Si(100)-2×1 fully covered by Br-Si-Si-Br dimers, recoil ejection of Br from the surface, kick along the outward normal to the Br atom, which has 1 Br-Si bond to the surface and is outermost, 1.18 nm² cell at 0 K | r2SCAN molecular dynamics (remark: this method missed its lab check on differences between elements' cohesive energies) | min. recoil energy required for ejection: 4.78 eV | ratio of threshold recoil energy to frozen-atom removal energy: 1.35